We ran HSE06 on KLiBa2Ir2O9 in P63/mmc and found that its net spin moment is 0.00 Bohr magnetons per atom.
When ScHfPt2SnBi in P-4m2 is calculated with r2SCAN, the net spin moment is 0.00 Bohr magnetons per atom.